Computed values

According to DFT-PBEsol, P at the C position (P_C) in Ti6GaC [R-3] (1 in 4) has a density of states within about 0.4 eV of the Fermi level of 1.079 states/eV per atom.
At the WC level, VCrFe2 [F-43m] (remark: doubtful: it includes the strain energy of another functional's geometry) shows a formation energy of 0.0 eV/atom.
According to DFT-PBEsol, MgIr2In(110) [Fm-3m] (4.5 Å film) (remark: doubtful) has a density of states within about 0.2 eV of the Fermi level of 0.991 states/eV per atom.
According to DFT-PBEsol, Hg2Zn3Se4Te(010) [Imm2] (4.2 Å film) has an electron affinity of 3.9 eV.
At the r²SCAN+SOC level, Hf at the Sc position (Hf_Sc) in Y5Sc4In4 [P-1] (1 in 8) (remark: doubtful: it includes the strain energy of another functional's geometry) shows a substitution energy of 0.5 eV.
According to r²SCAN+rVV10, AlP3 [R-3m] has a volume of 17 Å³/atom.
At the PET-MAD-S 1.6 (machine-learned potential) level, K2BF6(010) [Cm] (7.8 Å film) shows a surface energy of 0.2 J/m2.
According to MS0, Cr at the Cu position (Cr_Cu) in stannite-type Cu2CdGeTe4 (1 in 8) (remark: doubtful: it includes the strain energy of another functional's geometry) has a substitution energy of 0.6 eV.
At the r²SCAN+D3(BJ) level, a two-dimensional structure of platinum diselenide [R-3m] (3 layers) shows a cleavage energy of 0.4 J/m2.
At the DFT (r2SCAN) level, NiZn13 [C2/m] shows a lattice constant a of 10.70 Å, a lattice constant b of 7.377 Å, a lattice constant c of 5.013 Å, a density of 7.783 g/cm³, a mean distance to the nearest neighbour of 2.525 Å and a β of the conventional cell of 101.4 °.
According to DFT-PBEsol, Li2CdGe [Fm-3m] has a density of states within about 0.4 eV of the Fermi level of 0.271 states/eV per atom.
According to DFT (r2SCAN), Au substituting for Sc in zircon-type ScVO4 [I41/amd] (1 in 6) has a substitution energy of 11.8 eV.